Calculated properties

crystal & symmetry & functional & remark & bulk modulus K [GPa] \\
\hline
MgZr3Sc3Sn & Pm & r2SCAN & - & 76 \\
CsScCdCl$_{6}$ & P312 & PBEsol & - & 16 \\
BaSrPt2Al3 & Cm & PET-MAD-S 1.6 (machine-learned potential) & - & 64 \\
Mo$_{5}$Ir$_{4}$Ni & P4/mmm & PBEsol & - & 320 \\
Ti$_{2}$Co$_{3}$NiAl$_{10}$ & Amm2 & EAM (force field) & doubtful: it relaxed to a cell whose proportions differ from the given one's by over 8% & 75 \\
SrAg$_{3}$Ga & I4mm & MACE-MPA-0 (machine-learned potential) & doubtful: it relaxed to a cell whose proportions differ from the given one's by over 8% & 45 \\
LaYPt4Ni6 & Immm & r2SCAN & - & 166 \\
ScMnGe & P4/nmm & r2SCAN & doubtful & 92 \\
Pt$_{7}$Sn$_{3}$ & C2/m & PBEsol & - & 192 \\
Zr$_{2}$PtPdGa$_{2}$ & P$\bar{6}$m2 & MACE-MPA-0 (machine-learned potential) & - & 132 \\
Ti2Se3 & R-3c & MACE-MPA-0 (machine-learned potential) & - & 70 \\
Sc5GeSeS4 & C2/m & PBEsol & - & 81 \\